Calculated properties

At the DFT-LDA level, the (010) GeSiO4 surface (Cmmm) (9.2 Å thick film) (remark: doubtful: it includes the strain energy of another functional's geometry) shows a surface energy γ of 1.6 J/m².
According to DFT-LDA, the (100) alpha-tungstia surface (P4/ncc) (5.3 Å thick film) (remark: doubtful: it includes the strain energy of another functional's geometry) has a surface energy γ of 1.1 J/m².
At the GGA-PBE level, the (11-20) surface of Y2O2Se (P-3m1) (3.8 Å film) shows an ionisation energy of 4.9 eV.
At the PBE+D3(BJ) level, a sheet of HfSeTe (P3m1) (3 layers) shows a calculated bandgap energy of 0.0 eV.